Computed values

Within PBE+D3(BJ), a (110)-oriented chalcopyrite silver indium selenide surface (6.6 Å thick film) is found to have an electron affinity of 4.31 eV. a (0001)-oriented trigonal tellurium surface (6.0 Å thick film) was studied in PBEsol, where its mean distance to the nearest neighbour equals 3.030 Å, its distance between the film's outermost nuclei equals 3.472 Å and its shortest distance between two atoms equals 3.030 Å. Germanium at the bismuth position (next to 6 S) in Bi2 S3 Sb2 Te3 [Cm, #8] (substitution level 1/6) was studied in PBE+D3(BJ), where its substitution energy equals 0.82 eV. a (0001)-oriented C40 niobium disilicide surface (8.8 Å thick film) was studied in r2SCAN, where its work function equals 3.98 eV. When NbSi2 (P6222) is measured, the work function is 4.18 eV (298 K).